r2SCAN gives a (103) slab of Co2OsSi4 [No. 88] (non-spin-polarized) a WF of 4.86 eV.
r²SCAN+rVV10 gives a (01-14) slab of Mo2Tc [No. 164] a WF of 4.32 eV.
r2SCAN gives a (100) slab of MgBeSi [No. 216] a WF of 3.77 eV.
r2SCAN predicts that a (110) slab of Mn2FeGa [No. 44] has a WF of 4.17 eV.